ZrSi2 in Cmcm, Co on Si's site, the 4c Si site whose nearest neighbor is Si at 2.39 Å
functional: DFT-PBEsol
remark: not checked against measurements; it's magnetic in only some functionals
relative formation energy of Co (most stable site = 0) under extreme Zr-rich conditions, at which a native defect forms at no energy cost: 0.04 eV
relative formation energy of Co (most stable site = 0) under extreme Si-rich conditions, at which a native defect forms at no energy cost: 2.14 eV
ΔE_f relative to the most stable Co site (midpoint chemical potentials): 0.04 eV